First-principles data

crystal & symmetry & theory & calculated bandgap energy [eV] \\
\hline
FePt$_{2}$W & I4/mmm, No. 139 & HSE & 0.00 \\